Calculated properties

formula & space group & method & result & experimental value \\
\hline
tetragonal U$_2$RhGa$_8$ & P4/mmm & r2SCAN & magnetic moment 0.00 μB per atom & - \\
Pt$_3$Au/Pt(111) at 350 °C and 100 Pa & - & VASP (RPBE) & minimum site-exchange energy with the second layer 0.37 eV; OH + H activation energy (E$_a$) 0.68 eV; log10(cleaning time/s) -1.53 & - \\
tetragonal MgZrCu$_2$Sn$_2$ & P$\bar{4}$m2 & r2SCAN & mean atomic volume 19.8 A^3/atom & - \\
hexagonal KAs$_4$O$_6$I & P6/mmm & HSE06 & calculated E$_g$^dir 4.19 eV & - \\
NpTe & Pm-3m & r²SCAN+rVV10 & magnetic moment 2.46 μB per atom & - \\
NiS2 & P-3m1 & r2SCAN & calculated band gap E$_g$ 0.12 eV & NiS2 (pyrite, Pa-3): band gap 0.3 eV \\
HfO2: polar orthorhombic HfO2 with 1 N and 3 H added, and 1 O removed, in charge state −1, structure 84dd18 & - & our DFT code (PBEsol) & relative energy (starting structure = 0) -0.15 eV & - \\
CoSi$_2$-contacted silicon with the Pt-first A-type interface and 1/3 P occupancy of plane 0 at a doping level of 3×10²⁰/cm³ & - & our DFT code (LDA) & n-type SBH 0.374 eV; work of separation (WoS) 2.84 J m-2; energy depth of E$_F$ within the slab's own electronic bands 0.00 eV; base-10 logarithm of the contact resistivity to p-type material -9.07 Ω cm² & - \\